With r2SCAN-D4//ωB97X-D3(BJ), we obtain for the gas-phase dissociation AsH(CF3) → As(CF3) + H (remark: not checked against measurements) a bond dissociation energy (BDE) at 0 K of 2.94 eV.
With PBE0-D3(BJ)//ωB97X-D3(BJ), we obtain for the gas-phase dissociation InMe(nBu) → In(nBu) + CH3 (remark: not checked against measurements) a bond dissociation energy (BDE) at 0 K of 1.16 eV.
Calculations on the gas-phase dissociation SnH2Br → SnH2 + Br with r2SCAN-D4//ωB97X-D3(BJ) (remark: not checked against measurements) yield a bond dissociation energy (BDE) at 0 K of 2.55 eV.
With ωB97M-V//ωB97X-D3(BJ), we obtain for the NiCl + H channel of gas-phase NiHCl dissociation (remark: not checked against measurements; an electronic state is unsure) a bond dissociation energy (BDE) at 0 K of 2.35 eV.
With PBE0-D3(BJ)//ωB97X-D3(BJ), we obtain for the MgF + Cl channel of gas-phase MgFCl dissociation (remark: not checked against measurements) a bond dissociation energy (BDE) at 0 K of 4.60 eV.
Calculations on the gas-phase dissociation Ir(allyl)(CO)3 → Ir(allyl)(CO)2 + CO with ωB97M-V//ωB97X-D3(BJ) (remark: not checked against measurements) yield a bond dissociation energy (BDE) at 0 K of 0.75 eV.
With B2GP-PLYP-D3(BJ)//ωB97X-D3(BJ), we obtain for the gas-phase dissociation SnCl2(OEt) → SnCl2 + OEt (remark: not checked against measurements; a structure keeps a stray imaginary mode) a bond dissociation energy (BDE) at 0 K of 1.31 eV.
With CCSD(T)//ωB97X-D3(BJ), we obtain for Au(PH₃)(g) dissociating to Au(g) and PH₃(g) (remark: not checked against measurements) a bond dissociation energy (BDE) at 0 K of 0.86 eV.